First-principles data

thorium titanium germanide ThTiGe3 (P63/mmc, No. 194) by r²SCAN → density 8.35 g/cm3, energy above the convex hull of competing phases -16 meV/atom, atomisation energy per atom 5.14 eV/atom, Fermi-level density of states 0.53 per eV per atom
AgOCN (silver cyanate) (P21/m, No. 11) by r2SCAN+rVV10 → density 4.44 g/cm3, energy above the convex hull of competing phases 241 meV/atom, atomisation energy per atom 4.92 eV/atom; vs measured: density 4 g/cm³ (293 K)